Task: estimate the r²SCAN result for Os in solid solution in ScAl [Pm-3m, #221] (rich limits set by the pure elements or spontaneous vacancies, ignoring other compounds) (remark: this method missed its lab check; this route is in doubt).
Answer: equilibrium activation energy Q for diffusion via Sc vacancies in the Sc-rich limit, measured from its lowest-energy site 5.10 eV and equilibrium activation energy Q for diffusion via Sc vacancies in the Al-rich limit, measured from its lowest-energy site 2.15 eV